| compound | space group | case | method | lowest optical-branch frequency at the BZ center (negative for an imaginary mode) [cm^-1] |
|---|---|---|---|---|
| rhombohedral lithium scandium tin oxide LiScSn2O6 | R3 | [0001] axis strained uniaxially by -1.2% | DFT (r2SCAN) | 178.3 |
| BaSr2S3 | Immm | - | N12 | 85.17 |
| tetragonal cesium rubidium manganese oxide CsRb2MnO4 | I-4 | - | DFT (r2SCAN) | -35.74 |
| L12 TaRh3 | Pm-3m | - | PBEsol+SOC | 131.5 |
| hexagonal lanthanum palladium copper germanide La2PdCuGe2 | P-6m2 | external pressure of 6 GPa | MACE-MPA-0 (machine-learned potential) | -30.66 |
| wurtzite ZnO | P63mc | +1.2% biaxial strain in the (10-10) plane | DFT (LDA) | 87.12 |
| monoclinic ordered CaHf0.5Zr0.5Sb0.5P1.5 | Pm | (001) plane strained biaxially by +0.5% | DFT (r2SCAN) | 78.34 |
| tetragonal Rb2ZnGeTe4 | I-42m | - | PET-OMAD-S (machine-learned potential) | 42.69 |